Calculated properties

Crystal	Space group	Case	Method	Result
orthorhombic V$_3$B$_4$	Immm, No. 71	under uniaxial strain of -1% in the [100] direction	DFT-r2SCAN	d$_{max}$ from V to its first coordination shell 2.355 angstrom; average transverse strain 0.176 %
orthorhombic V$_2$B$_3$	Cmcm, No. 63	-	DFT-r2SCAN	d$_{max}$ from V to its first coordination shell 2.352 angstrom
monoclinic magnesium metavanadate (MgV$_2$O$_6$)	C2/m, No. 12	-1.6% biaxial strain parallel to (010)	DFT-HSE06	d$_{max}$ from V to its first coordination shell 2.001 angstrom
monoclinic YVOSe$_2$	C2/m, No. 12	under 2.5 GPa	DFT-r2SCAN	d$_{max}$ from V to its first coordination shell 2.569 angstrom; relative change in volume ΔV/V$_0$ -2.786 %
paramontroseite VO2	Pnma	+2% biaxial strain in the (001) plane	DFT-r2SCAN	d$_{max}$ from V to its first coordination shell 2.074 angstrom; strain perpendicular to the (001) plane -1.795 %
monoclinic vanadium diphosphide (VP$_2$)	C2/m, No. 12	under uniaxial strain of +1.6% in the [001] direction	DFT-r2SCAN	d$_{max}$ from V to its first coordination shell 3.102 angstrom; average transverse strain -0.287 %
VPtGe	P21/m	+3% biaxial strain in the (100) plane	DFT-r2SCAN	d$_{max}$ from V to its first coordination shell 3.007 angstrom; strain perpendicular to the (100) plane -3.367 %
V2Rh3	Immm	at 8 GPa	DFT-r2SCAN	d$_{max}$ from V to its first coordination shell 2.897 angstrom; relative change in volume ΔV/V$_0$ -2.934 %
orthorhombic VRh	Cmmm, No. 65	+4.5% biaxial strain parallel to (100)	DFT-r2SCAN	d$_{max}$ from V to its first coordination shell 2.913 angstrom; strain perpendicular to the (100) plane -3.724 %
orthorhombic Ta$_2$NbV$_3$Mn$_6$	Cmmm, No. 65	+3% biaxial strain parallel to (010)	DFT-r2SCAN	d$_{max}$ from V to its first coordination shell 2.588 angstrom; strain perpendicular to the (010) plane -2.734 %
orthorhombic zinc metavanadate (ZnV$_2$O$_6$)	Amm2, No. 38	-	DFT-r2SCAN	d$_{max}$ from V to its first coordination shell 1.842 angstrom
orthorhombic Sc$_3$VO$_4$Br$_4$	Fmm2, No. 42	under 3 GPa	r2SCAN+D3(BJ)	d$_{max}$ from V to its first coordination shell 2.127 angstrom; relative change in volume ΔV/V$_0$ -6.567 %
CrB-type vanadium monoboride	-	under uniaxial strain of -1.6% in the [010] direction	DFT-r2SCAN	d$_{max}$ from V to its first coordination shell 2.279 angstrom; average transverse strain 0.235 %
orthorhombic V$_9$Ti$_2$Re	Cmmm, No. 65	+2% biaxial strain parallel to (010)	DFT-r2SCAN	d$_{max}$ from V to its first coordination shell 3.252 angstrom; strain perpendicular to the (010) plane -2.676 %
triclinic YVS$_4$	P$\bar{1}$, No. 2	-	HSE06+D3	d$_{max}$ from V to its first coordination shell 2.155 angstrom
Ti4TaV3Mn2	Amm2	+2% uniaxial strain along [100]	DFT-r2SCAN	d$_{max}$ from V to its first coordination shell 3.284 angstrom; average transverse strain -0.654 %
monoclinic Ba$_2$V$_3$O$_9$	P2$_1$, No. 4	under uniaxial strain of +2.25% in the [001] direction	DFT-r2SCAN	d$_{max}$ from V to its first coordination shell 1.825 angstrom
orthorhombic thallium(I) orthovanadate (Tl$_3$VO$_4$)	Imm2, No. 44	under uniaxial strain of +0.75% in the [100] direction	DFT-r2SCAN	d$_{max}$ from V to its first coordination shell 1.731 angstrom; average transverse strain -0.254 %
orthorhombic TaVNi$_6$	Cmmm, No. 65	under uniaxial strain of +2% in the [100] direction	DFT-r2SCAN	d$_{max}$ from V to its first coordination shell 2.560 angstrom; average transverse strain -0.554 %
monoclinic VAu$_5$	P2/m, No. 10	+1.5% biaxial strain parallel to (001)	DFT-r2SCAN	d$_{max}$ from V to its first coordination shell 2.948 angstrom; strain perpendicular to the (001) plane -2.211 %